[r²SCAN] Al4Rh2Sc5 in Pbam, No. 55, (130) surface plane: surface energy γ = 1.71 J m⁻²